DFT results

| crystal | symmetry | case | functional | remark | ΔEf [eV] |
|---|---|---|---|---|---|
| MnCoSb6 | C2/m, No. 12 | neutral Mn vacancy (V_Mn), 32-atom cell, chemical potentials of the pure elements | MACE-MPA-0 (machine-learned potential) | - | 1.04 |
| RbF | P6_3/mmc, No. 194 | neutral Rb vacancy (V_Rb), supercell size: 32 atoms, chemical potential limit: F-rich | PBE | - | 0.18 |
| rhombohedral Sb2Te3 | - | neutral Sb vacancy (V_Sb), in-plane strain: +2% biaxial, plane: (0001), cell size: 35 atoms, μ_Te at the Te-rich limit | PET-OMat-S+D3(BJ) (machine-learned potential) | - | 0.77 |
| CdHgBe3Se5 | Imm2, No. 44 | neutral Se on the Hg site (Se_Hg), 50-atom cell, chemical potentials of the pure elements | PBEsol+D3(BJ) | doubtful: it includes the strain energy of another functional's geometry | 1.33 |
| tetragonal SnO | - | neutral H at an interstitial site (H_i), supercell size: 32 atoms, chemical potential limit: Sn-rich | PET-OMat-S (machine-learned potential) | doubtful: it includes the strain energy of another functional's geometry | 1.18 |
| defect chalcopyrite HgGa2Se4 | - | neutral Hg on the Ga site (Hg_Ga) (site 1 of 2), 35-atom cell, chemical potentials of the pure elements | LDA | doubtful: it includes the strain energy of another functional's geometry | 1.88 |
| ordered WSe1.75Te0.25 | P3m1, No. 156 | neutral W vacancy (V_W) (site 2 of 4), 36-atom cell, chemical potentials of the pure elements | PBE+D3(BJ) | - | 4.98 |
| Rh2O3 | R-3c, No. 167 | neutral Rh vacancy (V_Rh), supercell size: 40 atoms, chemical potential limit: Rh-rich | SevenNet-0 (machine-learned potential) | - | 0.86 |
| ordered CuIn0.5Ga0.5O2 | Pmma, No. 51 | neutral Ga vacancy (V_Ga), 32-atom cell, chemical potentials of the pure elements | PBE | - | 6.16 |
| TiPdSi2 | Pmc2_1, No. 26 | neutral Ti vacancy (V_Ti), 32-atom cell, chemical potentials of the pure elements | PBE | doubtful: it includes the strain energy of another functional's geometry | 1.36 |
| MnP-type PtSi | - | neutral Pt self-interstitial (Pt_i), supercell size: 32 atoms, chemical potential limit: Si-rich | PBEsol | - | 3.46 |
| K2Ga3 | I4/mmm, No. 139 | neutral Ga vacancy (V_Ga) (5-fold site), supercell size: 30 atoms, chemical potential limit: K-rich | r2SCAN | - | 1.04 |
| Ga3Al3As5Sb | P3m1 | neutral As vacancy (site 1 of 5), 36-atom cell, from the pure elements | PET-OMat-S (machine-learned potential) | - | 2.86 |
| ordered HfGe0.5Si0.5O4 | I-4m2, No. 119 | neutral Hf vacancy (V_Hf) (site 2 of 2), 48-atom cell, chemical potentials of the pure elements | r2SCAN | doubtful: it includes the strain energy of another functional's geometry | 19.89 |
| PdTeSe | P3m1 | neutral Te-on-Pd antisite, 27-atom cell, from the pure elements | PBEsol | - | 1.46 |
| B2 TiRu | - | neutral Ti on the Ru site (Ti_Ru), supercell size: 32 atoms, chemical potential limit: Ti-rich | PET-OMAD-S (machine-learned potential) | - | 0.43 |
| Ga2NAs | P-4m2, No. 115 | neutral Ga on the As site (Ga_As), 32-atom cell, chemical potentials of the pure elements | PET-OMat-S+D3(BJ) (machine-learned potential) | - | 0.97 |
| InGaN2 | P-4m2 | neutral Ga vacancy, 32-atom cell, from the pure elements | PBEsol | - | 7.39 |
| ordered MgSe0.75Te0.25 | Cm, No. 8 | neutral Mg vacancy (V_Mg) (site 1 of 4), 32-atom cell, chemical potentials of the pure elements | MACE-MPA-0 (machine-learned potential) | - | 3.08 |
| rhombohedral LaAlO3 | R-3c | neutral La-on-Al antisite, 40-atom cell, from the pure elements | r2SCAN | doubtful: it includes the strain energy of another functional's geometry | 6.32 |
| PbSnO2 | P4mm, No. 99 | neutral Sn vacancy (V_Sn), 32-atom cell, chemical potentials of the pure elements | SevenNet-0 (machine-learned potential) | doubtful: it includes the strain energy of another functional's geometry | 2.19 |
| ThRu3B2 | P6/mmm, No. 191 | neutral Ru vacancy (V_Ru), 36-atom cell, chemical potentials of the pure elements | r2SCAN | - | 2.38 |
| TiW | Pm-3m | neutral Ti-on-W antisite, 32-atom cell, Ti-rich | PBEsol | - | -0.05 |
| Rb4TiSe4 | P-43m, No. 215 | neutral Rb self-interstitial (Rb_i), 36-atom cell, chemical potentials of the pure elements | PBE | doubtful: it includes the strain energy of another functional's geometry | 1.32 |